First-principles data

Q: What does DFT-PBE give for the V_Cl⁰ defect in CaCH₂O₃Cl (C2/m) (32-atom cell) (remark: doubtful)?
A: The net spin moment of the cell is 0.000 μB and the largest spin moment on one atom is 0.000 μB.

Task: estimate the PBE+D4 result for an atomically thin sheet of As₂Se₃ (P2₁/c) (2 layers).
Answer: electron affinity 3.98 eV